Simulation summary

* near-interface N vacancy complexed with 2 H atoms for Si3N4 on the polar faces of Al0.25Ga0.75N, 1.4 Å inside Al0.25Ga0.75N from interface 1, where its (0001) metal face meets Si3N4: HISS (remark: one site in one model; the passivant doesn't stay bonded at the defect; its depth differs with its charge; not checked against measurements) final-minus-initial energy of the passivation reaction, exchanging atoms with molecular H2, at EF = Ev + Eg/2 of Al0.25Ga0.75N -0.30 eV
* HNMe2 adsorbed on GaAs(110), with one OH on each top Ga and one H on each top As, coverage 0.74 per nm², reacted: C2H8N (with H from the surface, unbound): ωB97M-V//r²SCAN+rVV10 (remark: not checked against measurements; the surface is metastable, as it has a lower form; other products may be lower) adsorption energy with surface reaction, referenced to the gas-phase molecule (exothermic negative) -1.59 eV